Ti<sub>2</sub>HfCN<sub>2</sub> in P3m1 | r²SCAN | N(E) within ~0.4 eV of E<sub>F</sub> 0.329 states/eV per atom
Sr<sub>3</sub>Fe<sub>2</sub>O<sub>6</sub> in I4/mmm | LDA (remark: doubtful) | N(E) within ~0.4 eV of E<sub>F</sub> 0.513 states/eV per atom
NbW3Se8 in Pmm2 | r2SCAN+rVV10 | N(E) within ~0.4 eV of E<sub>F</sub> 0.261 states/eV per atom
ZrNb5CN5 in P3m1, at 8 GPa | PW91 | N(E) within ~0.4 eV of E<sub>F</sub> 0.410 states/eV per atom
IrPt<sub>2</sub>Ni<sub>5</sub>Si<sub>8</sub> in Pm, +2.4% (001) biaxial strain | PBEsol | N(E) within ~0.4 eV of E<sub>F</sub> 0.277 states/eV per atom | E(ε) − E(0) 16.18 meV per atom | direction-averaged in-plane stress σ<sub>ip</sub> (positive for tension) 7.970 GPa
IrCo in R-3m, -1.2% [0001] uniaxial strain | PBEsol | N(E) within ~0.4 eV of E<sub>F</sub> 1.220 states/eV per atom | max. atomic spin moment m<sub>s</sub> 1.592 Bohr magnetons | E(ε) − E(0) 3.278 meV per atom | uniaxial stress (tension positive) -6.485 GPa
ZrSnSe<sub>4</sub> in Imma, +1% (100) biaxial strain | PBE | N(E) within ~0.4 eV of E<sub>F</sub> 0.291 states/eV per atom | E(ε) − E(0) 0.946 meV per atom | direction-averaged in-plane stress σ<sub>ip</sub> (positive for tension) 0.549 GPa
MgTi<sub>2</sub>O<sub>4</sub> in Fd-3m, +2% (001) biaxial strain | r²SCAN | N(E) within ~0.4 eV of E<sub>F</sub> 0.442 states/eV per atom | degree of spin polarisation around E<sub>F</sub> 80.07 % | max. atomic spin moment m<sub>s</sub> 0.824 Bohr magnetons | E(ε) − E(0) 5.560 meV per atom | direction-averaged in-plane stress σ<sub>ip</sub> (positive for tension) 4.239 GPa
tin in P4/nmm, -1% [001] uniaxial strain | PBEsol | N(E) within ~0.4 eV of E<sub>F</sub> 0.538 states/eV per atom | ω<sub>max</sub>(Γ) of the simulation cell 120.5 cm^-1 | E(ε) − E(0) 23.45 meV per atom | uniaxial stress (tension positive) -0.983 GPa
Ta<sub>2</sub>Mo<sub>4</sub>Co<sub>7</sub> in R3m | PW91 | N(E) within ~0.4 eV of E<sub>F</sub> 1.182 states/eV per atom | degree of spin polarisation around E<sub>F</sub> -3.49 % | max. atomic spin moment m<sub>s</sub> 0.759 Bohr magnetons
NbWCr2N2 in P4/nmm, P4/nmm order with 0% unlike pairs | r²SCAN | N(E) within ~0.4 eV of E<sub>F</sub> 0.425 states/eV per atom
Co<sub>6</sub>HfZr<sub>2</sub>Si<sub>6</sub> in C2/m, -0.75% [100] uniaxial strain | PBE | N(E) within ~0.4 eV of E<sub>F</sub> 0.593 states/eV per atom | E(ε) − E(0) 0.680 meV per atom | uniaxial stress (tension positive) -2.000 GPa